Calculated properties

Compound, Method, Remark, Result
"AlSb(110)/CdSnAs2(110), lattice match 4", r²SCAN+rVV10, -, work of separation 0.88 J m⁻²; minimum atom–atom separation across the interface 2.44 Å; interface dipole energy -0.01 eV
Pm-3m Ti3AlN(100) on Pm-3m CoAl(110), r²SCAN+rVV10, -, work of separation 3.58 J m⁻²; closest atomic contact across the interface 2.40 Å; contact potential across the interface -0.87 eV
Pca21 HfO2(110) on F-43m ZnTe(110), r²SCAN+rVV10, -, work of separation 0.72 J m⁻²; closest atomic contact across the interface 1.90 Å; interface dipole potential -1.31 eV
Ag2SiS3(001)/LaP(100), r²SCAN+rVV10, -, work of separation 0.81 J m⁻²; closest atomic contact across the interface 2.39 Å; interface dipole potential 0.72 eV
Fm-3m MgO(100) on R-3m Sb2Te2Se(0001), r²SCAN+rVV10, -, work of separation 0.33 J m⁻²; closest atomic contact across the interface 3.34 Å; interface dipole potential -0.33 eV
Cd(0001) on B-terminated Ta2B(001), r²SCAN+rVV10, -, work of separation 2.00 J m⁻²; work of adhesion (limited to the metal's work of cohesion) 0.92 J m⁻²; equilibrium wetting angle θeq 0 °; interfacial separation 1.95 Å
Nb(110) on TiN(001) (rock salt structure), r²SCAN+rVV10, -, work of separation 2.83 J m⁻²; work of adhesion (limited to the metal's work of cohesion) 2.83 J m⁻²; equilibrium wetting angle θeq 82 °; interfacial separation 2.17 Å
NiAl(110) on YB2(10−11) (aluminium diboride structure), r²SCAN+rVV10, -, work of separation 2.62 J m⁻²; work of adhesion (limited to the metal's work of cohesion) 2.62 J m⁻²; equilibrium wetting angle θeq 72 °; interfacial separation 1.81 Å
P-3m1 Sb2Te(0001) on F-43m InAs(111)A, r²SCAN+rVV10, this method failed a lab check: work of separation, work of separation 0.50 J m⁻²
P42/mnm MgSb2O6(001) on I-42d AgGaTe2(101), r²SCAN+rVV10, -, work of separation 1.42 J m⁻²; closest atomic contact across the interface 1.86 Å; interface dipole potential 1.42 eV
La2Zr2O7(110)/SiC(110) (F-43m), r²SCAN+rVV10, -, work of separation 1.40 J m⁻²; closest atomic contact across the interface 1.67 Å; interface dipole potential -1.46 eV
TbHg(110)/Mg3Nb6O11(11-20), r²SCAN+rVV10, this method failed a lab check: work of separation, work of separation 2.48 J m⁻²